Computed values

compound & case & method & remark & isotropic ¹⁴N hfcc [MHz] & nitrogen-14 anisotropic hyperfine parameter (A∥ − a)/2 [MHz] & atomic spin population (Voronoi partitioning) [electrons] & s contribution to the site's PAW-sphere spin magnetisation [electrons] & spin-up minus spin-down p occupation in the atom's PAW sphere [electrons] \\
\hline
β-silicon nitride & As$_{\mathrm{N}}$, charge -1, spin 1/2, on the N site with 3 Si at a mean 1.74 Å, about C1 symmetry, nucleus: N with 3 Si at 1.71 to 1.76 Å, 1.76 Å from the atom with the most spin & HSE06 & this charge is never the stable one & 81.3 & 3.60 & 0.098 & 0.025 & 0.045 \\